Task: estimate the rVV10 result for Ac2YTl3Te6 (C2/m, No. 12).
Answer: calculated bandgap 1.03 eV